DFT results

| compound | case | method | remark | ionization potential [eV] |
|---|---|---|---|---|
| SiS2 | two-dimensional structure | MS1 | - | 6.71 |
| GeP | sheet, two layers, parallel, P over Ge | r2SCAN+D3(BJ) | - | 5.38 |
| NiO2 | two-dimensional structure, untwisted bilayer, O over a subsurface O site of the other layer | TASK | - | 8.51 |
| Te2As2S | two-dimensional structure, two monolayers in the same orientation, tellurium above sulfur | DFT-LDA | - | 5.06 |
| SnAt2 | two-dimensional structure, two monolayers in the same orientation, astatine above tin | sX-LDA | - | 6.09 |
| BSe | two-dimensional structure, bilayer, one layer rotated by 180°, Se at the hollow site | mBEEF | - | 5.87 |
| PbAt2 | sheet | DFT-LDA | - | 6.11 |
| PbZnSeTe | two-dimensional structure, two monolayers in the same orientation, selenium above zinc | HSE06+D3 | doubtful | 5.75 |
| CaTlSCl | sheet, two layers, parallel, Tl over S | DFT-LDA | doubtful | 7.12 |
| GaSe | two-dimensional structure, parallel-stacked bilayer, Se on top of Se | r2SCAN+D4 | - | 5.81 |
| GaTeSiAs | sheet, two layers, parallel, Te over Si | HSE06+D3 | doubtful | 5.77 |
| Sb2S2Te | sheet, two layers, turned 180°, S over S | rev-vdW-DF2 | - | 6.00 |